Simulation summary

r2SCAN+rVV10 predicts that rutile-type RuO2(110)/B1 MgO(100) has a shortest nearest-neighbor distance across the interface of 2.07 Å and an interfacial dipole of 1.28 eV. r2SCAN+rVV10 predicts that cubic Ar(100)/hexagonal MgTe(10-10) has a W_sep of 0.0769 J/m2, a shortest nearest-neighbor distance across the interface of 3.32 Å and an interfacial dipole of -0.327 eV. r2SCAN+rVV10 predicts that cubic NaCl(100)/orthorhombic SrZnO2(001), coincidence cell 2 has a W_sep of 0.690 J/m2, a shortest nearest-neighbor distance across the interface of 2.22 Å and an interfacial dipole of -0.747 eV. r2SCAN+rVV10 with HSE06 band edges gives the hexagonal Ti(10-10)/tetragonal PbClF(001) interface (remark: this method failed a lab check: a barrier's change between two metals on one substrate) an n-type barrier height of 1.36 eV and a p-type barrier height of 2.92 eV. r2SCAN+rVV10 gives P-3m1 MgCl2(0001) on R-3m Ge4As2Te7(0001) a W_sep of 0.183 J/m2, a shortest nearest-neighbor distance across the interface of 3.76 Å and an interfacial dipole of -0.0476 eV. HSE06 with spin-orbit coupling where it matters, over all directions predicts that monoclinic H2 In1 O4 Tl1 (space group Pm, no. 6) has an effective mass of electrons of 0.25 m_e. r2SCAN meta-GGA gives tetragonal Be3 Co2 Rh2 Si1 (space group P-4m2, no. 115) a heat of formation of -0.56 eV per atom. r2SCAN+rVV10 gives rutile-type RuO2(100)/monoclinic Ga2O3(100) (remark: this method failed a lab check: work of separation) a W_sep of 1.04 J/m2. r2SCAN meta-GGA gives ZnS(110) with a NbSi2 overlayer an areal energy density of the interface of 1.08 J/m2. r2SCAN+rVV10 with HSE06 band edges gives the body-centered cubic W(110)/orthorhombic MoO3(100) interface (remark: this method failed a lab check: a barrier's change between two metals on one substrate) an n-type barrier height of 0.135 eV and a p-type barrier height of 3.07 eV. r2SCAN+rVV10 gives zircon-type HfSiO4(110)/B1 MgO(100) a W_sep of 0.877 J/m2, a shortest nearest-neighbor distance across the interface of 2.08 Å and an interfacial dipole of 1.27 eV. r2SCAN meta-GGA gives trigonal Cs3 Nb2 O8 Sc1 (space group P-3m1, no. 164) an elastic shear modulus of 23 GPa and an E of 59 GPa. r2SCAN meta-GGA gives rhombohedral Cr1 V3 (space group R-3m, no. 166) a net magnetization of 0.00 μB per atom. r2SCAN+rVV10 gives face-centered cubic Pt(100)/bixbyite Lu2O3(100) (remark: this method failed a lab check: work of separation) a W_sep of 1.70 J/m2. r2SCAN+rVV10 with HSE06 band edges gives the bixbyite Ho2O3(100)/hexagonal GaN(11-20) interface (remark: 4f levels left out) a valence band offset of Ho2O3 with respect to GaN of -0.996 eV and a conduction band offset of Ho2O3 with respect to GaN of 1.34 eV. r2SCAN+rVV10 gives orthorhombic SrSnO3(101)/cubic Ge(100), coincidence cell 3 a W_sep of 1.45 J/m2, a shortest nearest-neighbor distance across the interface of 1.84 Å and an interfacial dipole of -0.483 eV. r2SCAN+rVV10 gives tetragonal MgF2(100)/cubic CsF(100) a W_sep of 0.417 J/m2, a shortest nearest-neighbor distance across the interface of 1.92 Å and an interfacial dipole of 2.53 eV. r2SCAN+rVV10 with HSE06 band edges predicts that the cubic TiN(100)/cubic ZrOS(100) interface (remark: this method failed a lab check: a barrier's change between two metals on one substrate) has an n-type barrier height of 0.868 eV and a p-type barrier height of 2.61 eV. r2SCAN meta-GGA predicts that TiV2C (space group P4/nmm) has a net magnetization of 0.00 μB per atom. r2SCAN+rVV10 predicts that rhombohedral CaCO3(10-14)/α-SeO2(100) has a W_sep of 0.410 J/m2, a shortest nearest-neighbor distance across the interface of 2.30 Å and an interfacial dipole of -0.297 eV. r2SCAN+rVV10 with HSE06 band edges gives the hexagonal MoC(10-10)/hexagonal AlN(10-10) interface, coincidence cell 2 (remark: this method failed a lab check: a barrier's change between two metals on one substrate) an n-type barrier height of 2.71 eV and a p-type barrier height of 2.94 eV. r2SCAN+rVV10 gives NaCl-type LiI(100)/trigonal CaMg2As2(10-11) a W_sep of 0.482 J/m2, a shortest nearest-neighbor distance across the interface of 2.58 Å and an interfacial dipole of -0.233 eV. r2SCAN+rVV10 predicts that cubic RbF(100)/defect chalcopyrite ZnIn2Se4(100) has a W_sep of 0.146 J/m2, a shortest nearest-neighbor distance across the interface of 3.41 Å and an interfacial dipole of -0.278 eV. r2SCAN meta-GGA predicts that tetragonal Fe6 N1 Si2 (space group I4/mmm, no. 139) has a V/N of 10.9 A^3/atom. r2SCAN+rVV10 gives P4/nmm ThOSe(001) on Pm-3m BaSnO3(100), fit 3 a W_sep of 0.864 J/m2, a shortest nearest-neighbor distance across the interface of 2.05 Å and an interfacial dipole of 1.16 eV. HSE06 hybrid DFT predicts that chalcopyrite BeGeAs2 has a computed direct band gap of 1.71 eV. r2SCAN+rVV10 gives R-3m Sb2Te2Se(0001) on P-3m1 Ge2Sb2Te5(0001) a W_sep of 0.336 J/m2, a shortest nearest-neighbor distance across the interface of 3.92 Å and an interfacial dipole of 0.0485 eV. HSE06 with spin–orbit coupling gives the Hg0.5Zn0.5Se/In0.6875Al0.3125P interface, coherently strained to (110)-oriented In0.25Ga0.75As (remark: this method failed a lab check: barrier for electrons) a conduction band offset of In0.6875Al0.3125P with respect to Hg0.5Zn0.5Se of 1.05 eV. HSE06 with spin–orbit coupling gives the Si0.5Ge0.4375Sn0.0625/Si0.9375Ge0.0625 interface, coherently strained to (001)-oriented Si0.75Ge0.25 a conduction band offset of Si0.9375Ge0.0625 with respect to Si0.5Ge0.4375Sn0.0625 of -0.242 eV, a valence band offset of Si0.5Ge0.4375Sn0.0625 with respect to Si0.9375Ge0.0625 of 0.502 eV, a computed band gap Eg of Si0.5Ge0.4375Sn0.0625 of 0.719 eV and a computed band gap Eg of Si0.9375Ge0.0625 of 0.978 eV. r2SCAN+rVV10 with HSE06 band edges predicts that the tetragonal MgF2(110)/orthorhombic Ca3SiO(001) interface has a valence band offset of MgF2 with respect to Ca3SiO of -8.18 eV and a conduction band offset of MgF2 with respect to Ca3SiO of 0.898 eV. r2SCAN+rVV10 predicts that Fd-3m MgAl2O4(111) on Pna21 ZnGeN2(010) has a W_sep of 2.16 J/m2, a shortest nearest-neighbor distance across the interface of 1.79 Å and an interfacial dipole of -2.76 eV. r2SCAN meta-GGA predicts that tetragonal Cu2 O1 Sc2 Ti2 (space group I4/mmm, no. 139) has a net magnetization of 0.00 μB per atom.